- monoclinic YBi3O6 in #14: r2SCAN+U mean atomic volume 18.3 A^3/atom